First-principles data

According to r2SCAN, TiNb₂Pd₈ intermetallic (C2/m) has a volume of 15.4 A^3/atom.